DFT results

α-SiO2(0001) (quartz) bearing 9.7 geminal Si-OH groups per nm², ordered monolayer of the aminosilane C15H35NOSi (O-H* + R-SiMe2(NMe2) → O-SiMe2R* + HNMe2, R = 11-hydroxyundecyl), Γ = 1.95 molecules nm⁻², 2/cell
functional: optB88-vdW on rev-vdW-DF2 geometries
remark: not checked against measurements
grafting energy per molecule from the vapour onto the ungrafted surface (favourable when negative): -1.75 eV

triclinic hafnium zirconate in P-1, #2, Al-for-Zr substitution (Al_{Zr}), alloy with ordered site occupancies, growth conditions best suited to forming the defect, μ_Al − μ_Al(elemental) = -6.62 eV, μ_Zr − μ_Zr(elemental) = -9.04 eV
functional: r2SCAN with HSE06 band edges
remark: not checked against measurements
formation energy (charge +1, Fermi level at VBM): 1.69 eV
formation energy (charge -1, Fermi level at VBM): 3.87 eV
defect formation enthalpy with the Fermi energy at midgap: 1.18 eV

gaseous MoO2F2⁺, doublet, cation of: difluorodioxomolybdenum
functional: ωB97X-D3(BJ)
maximum Hirshfeld atomic spin population for O: 0.86
integrated spin density on each F atom (Hirshfeld partitioning): -0.01

H-elimination step cyclo[C(CHC)CHCHCHCHCH]* → cyclo[C(CHC)CHCCHCHCH]* + H* on an Ru(0001) slab
functional: harmonic transition-state theory on optB88-vdW//rev-vdW-DF2
remark: the same calculation in rev-vdW-DF2 missed its lab check on barriers
log10(k1/s⁻¹), forward step, T = 200 °C: 4.8
log10(k1/s⁻¹), forward step, T = 300 °C: 6.2
log10(k1/s⁻¹), forward step, T = 400 °C: 7.3
log10 kb (s⁻¹ per site, unit coverages) at 300 °C: 8.4

the reaction CHOH* → CH* + OH* on Pt(111)
functional: RPBE//rev-vdW-DF2
remark: not checked against measurements
energy change of the surface reaction, each species adsorbed on its own: 0.41 eV

a-Al2O3 (7.2 OH/nm²), C atom (bonded to 3 F and C; one of 2 alike) of intact adsorbed hexafluoroacetylacetone (enol), adsorption density 0.90 nm⁻²
functional: r2SCAN ΔSCF on r2SCAN+rVV10 geometries
remark: not checked against measurements; one small patch, and a learned potential made the glass; the surface is metastable, as it has a lower form; less sure, as electrons probably drifted into a level that the hole pulls down
C 1s binding energy shift relative to gas-phase Hhfac (C bonded to 3 F and C, at 1.34, 1.34, 1.34 and 1.52 Å from its heavy neighbors): -1.16 eV
final-state (screening) part of the C 1s shift (relative to C bonded to 3 F and C in gaseous Hhfac, 1.34, 1.34, 1.34 and 1.52 Å from its heavy neighbours): -0.82 eV

amorphous indium gallium zinc oxide with an atomic ratio of In:Ga:Zn = 1:4:1, Ga atom (neighbours O at 1.83, 1.88 and 1.95 Å; nearest metal Zn at 3.04 Å; 1.77 Å from the defect) with the most spin in its sphere at an O vacancy (charge +1; the missing O was bonded to 3 Ga; nearest metals Ga at 1.8 Å, Ga at 2.4 Å, Ga at 2.8 Å, Ga at 2.9 Å and Ga at 3.1 Å)
functional: HSE06 on r2SCAN geometries
remark: a learned potential made the glass; this form is never the stable one in HSE06
local s spin magnetization inside the PAW sphere: 0.161 electrons
p spin population ρp inside the atom's PAW sphere: 0.133 electrons
l = 2 spin population in the atom's PAW augmentation sphere: 0.003 electrons

the gas-phase dissociative ionization e⁻ + Ni(CO)3(PH3) → Ni(CO)3 + PH3⁺ + 2 e⁻
functional: B2GP-PLYP-D3(BJ)//ωB97X-D3(BJ)
remark: not checked against measurements
thermochemical threshold at 0 K: 11.16 eV

splitting of chemisorbed CH2OH into adsorbed HCHO and a hydrogen adatom on Si-terminated Mo5Si3(110)
functional: harmonic transition-state theory on RPBE//rev-vdW-DF2
log10(k1/s⁻¹), forward step, T = 200 °C: 7.5
log10(k1/s⁻¹), forward step, T = 300 °C: 8.4
log10(k1/s⁻¹), forward step, T = 400 °C: 9.1
log10 kb (s⁻¹ per site, unit coverages) at 300 °C: 1.1

gaseous TiCpCl3, name: trichloro(cyclopentadienyl)titanium
functional: ωB97M-V without VV10//ωB97X-D3(BJ)
μ: 4.60 D

gas-phase reaction InCl2(O2CH) → InCl2 + O2CH
functional: a collision-limit estimate on ωB97M(2)//PBE0-D3(BJ)
remark: not checked against measurements
log10 of an upper bound on the high-pressure rate constant in s⁻¹ at 200 °C: -25.0
log10 of an upper bound on the high-pressure rate constant in s⁻¹ at 300 °C: -17.2
log10 of an upper bound on the high-pressure rate constant in s⁻¹ at 400 °C: -11.7

fcc Cu(111) / 7 atomic planes of N-terminated rock-salt TiN(111) / hcp Ru(0001) junction, stack listed bottom to top, 13:9:12 surface unit cells, maximum strain 2.5%, twist between close-packed rows of successive crystals 14° then 30°
functional: r²SCAN
remark: an idealized interface
interfacial interlayer distance at the lower Cu/TiN interface: 1.75 Å
shortest Cu-N distance across the bottom TiN/Cu interface: 1.91 Å
shortest Cu-Ti distance across the bottom TiN/Cu interface: 2.78 Å

c-elemental silicon, Tl at a substitutional site (Tl_{Si})
functional: DD-RSH-CAM
remark: spin-orbit coupling matters here, and is left out; may be too deep; a charge may not be stable; a less sure level; this method missed its lab check
(0/+) thermodynamic transition level above the valence band edge: 0.23 eV
(0/+) thermodynamic transition level below the conduction band edge: 0.85 eV

gas-phase reaction TiCp(NMe2)3 → TiCpH(NMe2)2 + MeN=CH2
functional: CCSD(T)//PBE0-D3(BJ)
remark: not checked against measurements
reaction enthalpy change, ΔH_rxn (298 K): 171.7 kJ mol⁻¹

bare NiSi(010), in the setting Pnma, whose b is the shortest axis versus amorphous SiO2 with 4.1 OH per nm², initial uptake of MoCl5 after the inhibitor (dimethylamino)trimethylsilane (100 Pa; a layer with a one-molecule gap in each cell wherever it stays, which leaves NiSi(010) with none), P_prec = 10 Pa
functional: transition-state theory on optB88-vdW//r2SCAN+rVV10 (no better than guessing on published processes)
remark: r2SCAN+rVV10 missed its lab check on sticking probabilities; first steps on ideal surfaces, not a film's selectivity; one patch of a glass that a learned potential made; the slab has a lower form; this approach missed its lab check on selectivity; uptake on NiSi(010) may be too high
log10 of the uptake rate ratio, NiSi(010) versus SiO2, 250 °C: 5.6

Cu/Cu(100), single adatom at a close-packed step with alternating Cu and Al edge atoms
functional: r2SCAN+rVV10
remark: the added element's arrangement is assumed
total-energy difference, adatom at the base of the step minus adatom on the terrace: -0.422 eV

clean Mo(110), reaction SiH2(NEt2)2 → SiH(NEt2)2* + H* (SiH2(NEt2)2 = bis(diethylamino)silane) at a full inhibitor layer of (dimethylamino)trimethylsilane (bound by SiMe3(NMe2) → SiC5H14N* + ½ H2; 2.0 per nm²), at a gas pressure of 10 Pa, in a 1.54 nm² simulation cell
functional: transition-state theory on r2SCAN+rVV10
remark: not checked against measurements; from a constrained structure, not a true saddle; the inhibitors move aside, over an unknown barrier; the top may be a constrained point on the way into the layer; with estimated vibrations
log10 of the net turnover frequency in s⁻¹ at 150 °C, neglecting competing reactions: -4.1
log10 of the net turnover frequency in s⁻¹ at 250 °C, neglecting competing reactions: -3.9
log10 of the net turnover frequency in s⁻¹ at 350 °C, neglecting competing reactions: -3.7

clean W(110), reaction Mo(NtBu)2(NMe2)2 → Mo(NtBu)(NMe2)2* + NtBu* (Mo(NtBu)2(NMe2)2 = bis(tert-butylimido)bis(dimethylamido)molybdenum) at a full inhibitor layer of pyridine (bound by pyridine → C5H4N* + ½ H2; 4.7 per nm²), at a gas pressure of 10 Pa, in a 1.48 nm² simulation cell
functional: transition-state theory on optB88-vdW//r2SCAN+rVV10
remark: not checked against measurements; a surface atom is drawn up, over an unknown barrier; from a constrained structure, not a true saddle; the final products' energy is unknown; with estimated vibrations
log10 of the net turnover frequency in s⁻¹ at 150 °C, neglecting competing reactions: -66.0
log10 of the net turnover frequency in s⁻¹ at 250 °C, neglecting competing reactions: -54.7
log10 of the net turnover frequency in s⁻¹ at 350 °C, neglecting competing reactions: -47.0

an extra Cl atom in amorphous Ti35Si22N43, in one cell, at the highest saddle of the easiest endless path, with nearby atoms Ti 2.37, Ti 2.38, N 2.42, N 2.42, Ti 2.44, N 2.49, Ti 2.55 Å away, without zero-point energy
functional: RPBE on rescaled r2SCAN geometries
remark: not checked against measurements; a most stable site has a host atom moved to another place, and a lower one may have been missed; for H in metallic glasses such barriers are mostly above the measured ones; a learned potential made the glass
diffusion activation energy: 3.28 eV

monoclinic HfO2(-111) hydroxylated to 2.3 bridged and 2.3 terminal OH groups/nm², O atom (bonded to Mo) of intact adsorbed MoOCl4, adsorption density 0.76 nm⁻²
functional: r2SCAN ΔSCF on r2SCAN+rVV10 geometries
remark: not checked against measurements; partly dissociated, with a bond stretched by over 18%; a bond of the surface opens
O 1s binding-energy shift excluding final-state relaxation, relative to O bound to Mo in gaseous MoOCl4: -0.97 eV

glassy Ga2O3, Ga atom (neighbours O at 1.87, 1.87 and 1.92 Å; H at 1.56 Å; nearest metal Ga at 2.85 Å; 1.56 Å from the defect) at an O vacancy holding one H (charge -1; as H on metal; the missing O was bonded to 3 Ga; nearest metals Ga at 1.5 Å, Ga at 1.7 Å, Ga at 2.2 Å, Ga at 2.9 Å and Ga at 3.4 Å)
functional: HSE06 ΔSCF on r2SCAN geometries
remark: not checked against measurements; a learned potential made the glass; metals trap two of the electrons, and in HSE06 such forms are almost never as stable as charge +1; includes a lasting rearrangement of the glass; without the cell's charged background, about 0.2 eV higher per unit of positive charge
EB(Ga 2p) − ⟨EB(Ga 2p, defect-free film)⟩: -0.44 eV

aqueous Si-N bond scission in Si(NHSiH3)3-NH2 (a cluster representing silicon nitride) by HF in the presence of H3O⁺, 3 additional explicit water molecules, 1 M preassociated etchant, associative pathway
functional: PBE0-D3(BJ)/SMD//B3LYP-D4
remark: this method missed its lab check; ωB97M-V's Si-N barriers are far below those from measured etch rates
Gibbs free energy barrier at 25 °C (largest rise from the reactants or any preceding minimum): 41.3 kJ mol⁻¹
log10 of the Eyring rate constant per bond (s⁻¹) at 25 °C and 1 M preassociated etchant: 5.6

[Sn(C3H4N2)(OH)(H2O)]⁺ in aqueous solution, distorted trigonal pyramidal, singlet, ligand bound by 1 ring N, protonated at ring N; ligand, in any protonation state: imidazole
functional: ωB97M-V/SMD//B3LYP-D4 with no outer waters
Sn–N(ring) Wiberg bond index: 0.47
Sn–OH Wiberg bond index: 0.68
tin–water Wiberg bond order (WBO): 0.29

a-InGaZnO4 model prepared by cooling at 3 K/ps, O atom (bonded to 1 In and 2 Ga; 3.82 Å from the defect) at an O vacancy holding two H (charge +2; as one H on metal and a hydroxyl; the missing O was bonded to 2 In and 1 Zn; nearest metals In at 2.1 Å, Zn at 2.1 Å, In at 2.2 Å, Ga at 2.9 Å and Zn at 3.4 Å)
functional: r²SCAN
remark: not checked against measurements; a learned potential made the glass; without the cell's charged background, about 0.2 eV higher per unit of positive charge; with the core hole its sign may differ
initial-state O 1s binding energy relative to the average for oxygen in the defect-free film: 0.56 eV
O 1s BE shift (initial state only, same atom, defective minus pristine): 0.11 eV

an O vacancy in a stack of amorphous HfO2 between TiN(111) electrodes with 5.2 more O per nm², 1.6 Å from the electrode's outer plane at interface 2, at a site bonded to 3 Hf + 3 Ti, 8.6×10¹³ per cm²
functional: r²SCAN
remark: one site in one model; the oxide holds a little charge at the Fermi level; only its sign was checked against measurements
electron Schottky barrier shift (positive if the effective work function rises): -0.17 eV

gas-phase dissociation P(OEt) → P + OEt
functional: PBE0-D3(BJ)//ωB97X-D3(BJ)
remark: not checked against measurements; a structure keeps a stray imaginary mode
0 K bond dissociation energy: 3.21 eV

gaseous GaMe3(PH3), name: trimethyl(phosphine)gallium
functional: binary-encounter-Bethe (BEB) theory on Hartree-Fock orbitals with an ωB97M-V threshold
remark: not checked against measurements
total ionization cross section at an incident electron energy of 70 eV: 17.3 Å²
total ionization cross section at an incident electron energy of 100 eV: 16.6 Å²
total ionization cross section at an incident electron energy of 200 eV: 13.0 Å²
total ionization cross section at an incident electron energy of 500 eV: 7.64 Å²
total ionization cross section at an incident electron energy of 1000 eV: 4.68 Å²

wurtzite Al0.75Sc0.25N with 4.17% Mg on the cation sublattice and 4.17% O on the anion sublattice, fully relaxed, single Al34Sc12Mg2N46O2 SQS
functional: r2SCAN+rVV10
remark: this method missed its lab check
electromechanical coupling coefficient k_t²: 17.7 %

ZB indium monoarsenide, Be-for-In substitution (Be_{In}), charge state -1
functional: r²SCAN
remark: the host's gap nearly or wholly closes in this functional
direction-independent on-site spring constant k of beryllium: 5.3 eV/Å²

an O vacancy near the interface of amorphous SiO2 on amorphous InGaZnO4, 1.6 Å into the amorphous SiO2 from interface 1, at a site bonded to 2 Si + 1 Zn
functional: TASK
remark: one site in one model; a nearby site is lower; a lower state of another sort isn't counted; the same calculation in HSE06 missed its lab check
defect effective U parameter centered on charge state +1: -3.12 eV

gaseous Zn(nPr)Cl
functional: PBE0-D3(BJ)
electric dipole moment: 2.92 D
orbital energy of the HOMO: -7.96 eV
calculated E_LUMO − E_HOMO: 7.33 eV
ZPE: 248.1 kJ mol⁻¹
S°_298: 364 J/(mol K)
harmonic wavenumber of the strongest infrared band: 3098 cm-1

TiAl3 in I4/mmm, Ru on Al's site, the lowest of the inequivalent sites
functional: RPBE on r2SCAN geometries
remark: not checked against measurements
solution energy of Ru relative to bulk Ru and bulk Al: 0.31 eV